Calculated properties

formula  space group  case  functional  remark  first plasmon energy Ep (best-conducting or mean polarisation) [eV]
Sc2RhBr2  P-3m1  -  r2SCAN+rVV10, for the best-conducting or the mean polarisation  -  16.93
Ga2Li3Zn  I41/amd, No. 141  -  r2SCAN, for the best-conducting or the mean polarisation  -  1.82
Li2Y2S3  R-3m  -  r2SCAN+rVV10, for the best-conducting or the mean polarisation  -  2.80
Li4Mg2Pt3Ge3  P3m1  -  r2SCAN, for the best-conducting or the mean polarisation  -  2.40
CuP2Zr2  P63/mmc, No. 194  wavelength: 633, thickness: 10  PBEsol, for the best-conducting or the mean polarisation  above a zero of ε1 at 1.66 eV that is too damped to count  18.78
Ba5Nb8O18  P4/mmm, No. 123  -  r2SCAN, for the best-conducting or the mean polarisation  above a zero of ε1 at 2.22 eV that is too damped to count  13.54
GeLi3  Fm-3m, No. 225  wavelength: 633, thickness: 10  PBEsol, for the best-conducting or the mean polarisation  -  2.17
AuC58Cs7  P2/m, No. 10  wavelength: 633, thickness: 10  r2SCAN, for the best-conducting or the mean polarisation  -  1.95
D023 MgAg3  I4/mmm  -  r2SCAN, for the best-conducting or the mean polarisation  -  7.40
In8MgSr  P4/m, No. 83  -  r2SCAN, for the best-conducting or the mean polarisation  -  11.11
Y3Pd  Pnma  -  r2SCAN, for the best-conducting or the mean polarisation  above a zero of ε1 at 0.33 eV that is too damped to count  12.13
Nb6PdPt  Pm-3, No. 200  -  r2SCAN+rVV10, for the best-conducting or the mean polarisation  -  14.10